Crystal & System & Functional & Remark & Net spin on the atom (in its Voronoi cell) [electrons] \\
\hline
GaP & Ga$_{\mathrm{P}}$, charge 0, spin 1, about C3v symmetry, nucleus: P with 4 Ga at 2.36 to 2.37 Å, 3.86 Å from the atom with the most spin, mean of 6 alike & DD-PBE0 on HSE06 geometries & the ground state is unsure & 0.066 \\